{"compound": "Zr6RuO(11-1)", "space_group": "P-1", "method": "DFT (r2SCAN)", "surface energy [J/m²]": 1.8}
{"compound": "NOF", "space_group": "P212121", "method": "r2SCAN+rVV10", "bulk modulus [GPa]": 11}
{"compound": "WRu3(0001)", "space_group": "P63/mmc", "method": "RPA, on RPBE's structures", "adsorption energy of CO in the RPA [eV]": -1.54}
{"compound": "WCo", "space_group": "P63/mmc", "system": "(21-30) surface, no spin", "method": "DFT (PBEsol)", "work function [eV]": 4.6}
{"compound": "MgZn15Si8O40", "space_group": "P1", "method": "hybrid DFT (HSE06)", "theoretical band gap [eV]": 4.5}
{"compound": "ZnTi3N2", "space_group": "P63/mmc", "method": "DFT (r2SCAN)", "shear modulus [GPa]": 118, "Young's modulus [GPa]": 288}
{"compound": "ZrFe3Ge2(100)", "space_group": "Pmmn", "method": "DFT (r2SCAN)", "surface energy [J/m²]": 1.9}
{"compound": "VMnB3", "space_group": "Cmcm", "method": "DFT (r2SCAN)", "formation energy [eV per atom]": -0.7}
{"compound": "BiSbTe3", "space_group": "R3m", "method": "hybrid DFT (HSE06)", "theoretical least direct gap [eV]": 0.43}
{"compound": "BaRu2Sb2", "space_group": "I4/mmm", "system": "neutral Ru vacancy, Ru-rich", "method": "r2SCAN+rVV10", "formation energy [eV]": 0.1}
{"compound": "Na2UTe2O10", "space_group": "C2/m", "method": "r2SCAN+rVV10", "formation energy [eV per atom]": -1.9}
{"compound": "LaTi7Ta8C16", "space_group": "P-1", "system": "(132) surface", "method": "DFT (r2SCAN)", "work function [eV]": 3.3}
{"compound": "W15IrB16", "space_group": "C2", "method": "DFT (r2SCAN)", "magnetic moment [μB per atom]": 0.0}
{"compound": "CuPtSbS2", "space_group": "Cmc21", "method": "DFT (r2SCAN)", "shear modulus [GPa]": 45, "Young's modulus [GPa]": 118}
{"compound": "NiSnO3(0001)", "space_group": "R-3", "method": "DFT (r2SCAN)", "surface energy [J/m²]": 1.0}
{"compound": "Cd2Ge2As3P", "space_group": "C2", "method": "the study of doping limits (r2SCAN+rVV10, against HSE06's band edges)", "n-type doping limit below the conduction-band bottom [eV]": -0.37, "p-type doping limit above the valence-band top [eV]": -0.25, "higher doping limit [eV]": -0.25}